crystal  symmetry  method  result
Ti6Ga2Al  P-62m, No. 189  r2SCAN  states at the Fermi level per eV per atom of its element (Ti 3d) 1.01; states at the Fermi level per eV per atom of its element (Ga 4s) 0.007; states at the Fermi level per eV per atom of its element (Ga 4p) 0.17; states at the Fermi level per eV per atom of its element (Al 3p) 0.14
monostrontium ruthenate  R-3c, No. 167  r2SCAN  states at the Fermi level per eV per atom of its element (Sr 4d) 0.022; states at the Fermi level per eV per atom of its element (Ru 4d) 0.74; states at the Fermi level per eV per atom of its element (O 2p) 0.11
La2Pt4CuGe3  P-4m2  r2SCAN  states at the Fermi level per eV per atom of its element (La 5d) 0.51; states at the Fermi level per eV per atom of its element (La 4f) 0.065; states at the Fermi level per eV per atom of its element (Pt 5d) 0.30; states at the Fermi level per eV per atom of its element (Cu 3d) 0.11; states at the Fermi level per eV per atom of its element (Ge 4s) 0.030; states at the Fermi level per eV per atom of its element (Ge 4p) 0.36
Nb2Mo4Al3C3  C2/c  r2SCAN  states at the Fermi level per eV per atom of its element (Nb 4d) 0.85; states at the Fermi level per eV per atom of its element (Mo 4d) 1.24; states at the Fermi level per eV per atom of its element (Al 3p) 0.14; states at the Fermi level per eV per atom of its element (C 2p) 0.089
SrPd2Ge2  I4/mmm, No. 139  r2SCAN  states at the Fermi level per eV per atom of its element (Sr 4d) 0.50; states at the Fermi level per eV per atom of its element (Pd 4d) 0.38; states at the Fermi level per eV per atom of its element (Ge 4s) 0.052; states at the Fermi level per eV per atom of its element (Ge 4p) 0.56
La3Ir4Ga2  C2/m, No. 12  r2SCAN  states at the Fermi level per eV per atom of its element (La 5d) 0.53; states at the Fermi level per eV per atom of its element (La 4f) 0.065; states at the Fermi level per eV per atom of its element (Ir 5d) 0.44; states at the Fermi level per eV per atom of its element (Ga 4s) 0.046; states at the Fermi level per eV per atom of its element (Ga 4p) 0.49
Au6Zn  R-3m, No. 166  r2SCAN  states at the Fermi level per eV per atom of its element (Au 5d) 0.083; states at the Fermi level per eV per atom of its element (Zn 3d) 0.005
Cs3K2YF9  P-3m1, No. 164  r2SCAN  states at the Fermi level per eV per atom of its element (Y 4d) 0.002; states at the Fermi level per eV per atom of its element (F 2p) 0.82